Crystal; Space group; Method; Result
C19H11Cl2N3O2S; P-1, triclinic; r²SCAN+rVV10; "nearest neighbours (H–N) 1.04 Å; nearest neighbours (C–H) 1.08 Å; nearest neighbours (C–O) 1.21 Å; nearest neighbours (C–N) 1.32 Å; nearest neighbours (C–C) 1.36 Å; nearest neighbours (C–Cl) 1.72 Å"
BaPuN2; P63/mmc; r²SCAN; "nearest neighbours (Pu–N) 2.40 Å; nearest neighbours (Ba–N) 2.87 Å"
barium chromate; P2_1/c, monoclinic; r²SCAN; "nearest neighbours (Cr–O) 1.63 Å; nearest neighbours (Ba–O) 2.73 Å"
Ba3LaIn4; P4/mmm, tetragonal; r²SCAN; "nearest neighbours (La–In) 3.42 Å; nearest neighbours (Ba–In) 3.66 Å"